Bi1 Cd1 Cl1 O2 (P21/m, No. 11) / PBE+D3(BJ) / average Cl nearest-neighbor distance 2.532 angstrom